Computed values

1. PdPt2Fe [P4/mmm, #123], at the lattice parameters of FePt2Ni: EAM (force field) min. optical phonon freq. at Γ (imag. as negative) 120.2 cm-1
2. Co2RhRu [Cmmm, #65], +1.6% (001) biaxial strain: DFT-PBEsol unit cell dimension a 5.253 Å, b-axis length 7.209 Å, lattice parameter c 2.551 Å, theoretical density 11.06 g/cc, mean nearest-neighbour (NN) spacing 2.551 Å, shortest Co–neighbor distance in the first coordination shell 2.551 Å
3. ordered TiSi0.75Ge0.25 [Fmmm, #69], ε_[001] = -2.4%, uniaxial: MACE-MPA-0 (machine-learned potential) cell volume per atom 14.8 Å3/atom
4. InScO3 [R32]: DFT (LDA) formation energy -2.84 eV atom⁻¹